Crystal & Case & Theory & Remark & Result \\
\hline
TiN (100), bare & reaction [C4H9S]* + MoCl5 → Cl* + [C4H9S]MoCl4 at a full inhibitor layer of butanethiol (bound by BuSH → C4H9S* + ½ H2; 5.6 per nm²), less one molecule per cell,, 1.78 nm² cell, gas at 10 Pa & transition-state theory on optB88-vdW//r²SCAN+rVV10 & not checked against measurements; from a constrained structure, not a true saddle; the reference layer relaxed to a lower form; the top may be a constrained point on the way into the layer; with estimated vibrations & log10 γ (γ = reaction probability per collision) at 400 °C -3.3 \\
4H-SiC & defect pair of a F interstitial defect and a Si-on-C antisite, 4H polytype, charge +1, Cs symmetry, local vibrational mode: the 2nd highest of 2, in a phonon gap & r2SCAN & - & kinetic energy distribution (KED) fraction for the Si atom in the defect 0.29; fractional contribution to the mode kinetic energy from one Si neighbor 2.16 Å from the defect's Si 0.15; kinetic energy fraction of the mode localized on a C atom near the defect 0.15; E_kin(atom)/E_kin(mode) for Si at 2.11 Å from the defect's Si (higher ratio of 2 such atoms) 0.07; kinetic energy distribution (KED) fraction for the F atom in the defect 0.06; mode localisation by kinetic energy fraction on the more weakly participating of 2 Si neighbours 2.11 Å from the defect's Si 0.05 \\